{"compound": "SiH₄ adsorbed on the hydroxylated (-111) surface of monoclinic HfO₂ carrying 2.3 terminal OH, 2.3 bridging OH and 2.3 H₂O per nm²", "system": "intact molecule, surface coverage 0.76 nm^-2", "method": "r2SCAN+rVV10", "closest bonding distance of adsorbate H to surface Hf [Å]": 2.42, "largest Δr(Si–H) upon adsorption [Å]": 0.017}